DFT results

orthorhombic Ba₄Ag₃Ga (Pmm2, No. 25), neutral silver vacancy defect (site 1 of 3), 32-atom supercell, elemental reference states by DFT (PBEsol) -> defect formation energy 0.7 eV
monoclinic ordered Sc₀.₆₂₅In₀.₂₅Ga₀.₁₂₅N (Cm, No. 8), neutral indium on the scandium site (site 3 of 5), 32-atom supercell, elemental reference states by r2SCAN+D3(BJ) (remark: doubtful: it includes the strain energy of another functional's geometry) -> defect formation energy 4.7 eV
orthorhombic InAsO₄ (Cmcm, No. 63), neutral arsenic vacancy defect, 36-atom supercell, elemental reference states by hybrid DFT (HSE06) (remark: doubtful: the cell isn't fully relaxed) -> defect formation energy 8.7 eV
orthorhombic GeSi₁₃ (Imm2, No. 44), neutral silicon vacancy defect (site 6 of 7), 70-atom supercell, Ge-rich conditions by DFT (PBEsol) -> defect formation energy 3.0 eV
tetragonal Sr₂PtZn₃Ge₄ (P-4m2, No. 115), neutral germanium vacancy defect (site 1 of 3), 30-atom supercell, elemental reference states by r2SCAN+SOC (remark: doubtful: it includes the strain energy of another functional's geometry) -> defect formation energy 0.3 eV
tetragonal AgCuAsO₄ (I-4, No. 82), neutral copper on the silver site, 28-atom supercell, elemental reference states by hybrid DFT (HSE06) (remark: doubtful: it includes the strain energy of another functional's geometry) -> defect formation energy 0.3 eV
monoclinic ordered Ga₀.₆₂₅Al₀.₃₇₅Sb (Cm, No. 8), neutral antimony vacancy defect (site 7 of 8), 48-atom supercell, elemental reference states by r2SCAN+D4 (remark: doubtful: it includes the strain energy of another functional's geometry) -> defect formation energy 3.5 eV
monoclinic TiNi₃Si₄ (Pm, No. 6), neutral titanium vacancy defect, 32-atom supercell, elemental reference states by optB88-vdW (remark: doubtful: it includes the strain energy of another functional's geometry) -> defect formation energy 1.8 eV
tetragonal Au₁₂CuIn₃ (P4/mmm, No. 123), neutral gold vacancy defect (site 2 of 5), 32-atom supercell, elemental reference states by WC (remark: doubtful: it includes the strain energy of another functional's geometry) -> defect formation energy 0.7 eV
rhombohedral Mg₄Au₃Cu (R-3m, No. 166), neutral copper vacancy defect, 32-atom supercell, elemental reference states by DFT (r2SCAN) -> defect formation energy -0.1 eV
tetragonal IrIn₅ (I4/mcm, No. 140), neutral boron at an interstitial site, 24-atom supercell, Ir-rich conditions by MACE-MPA-0 (machine-learned potential) -> defect formation energy 2.3 eV
tetragonal CuAl₇ (P4/mmm, No. 123), neutral aluminum vacancy defect (site 1 of 4), 32-atom supercell, Al-rich conditions by SG4 (remark: doubtful: it includes the strain energy of another functional's geometry) -> defect formation energy 0.9 eV